First-principles data

With PET-OMAD-S (machine-learned potential), we obtain for Hf2Zr2Si4Se3S (space group I4mm) a transverse wave speed c_T in a polycrystalline solid of 3.224 km s⁻¹ and a Debye temperature from elastic constants of 410.2 K.
Calculations on ordered Al0.5In0.5GaO3 (space group R3, No. 146) with LDA yield a transverse wave speed c_T in a polycrystalline solid of 3.956 km s⁻¹ and a Debye temperature from elastic constants of 612.8 K.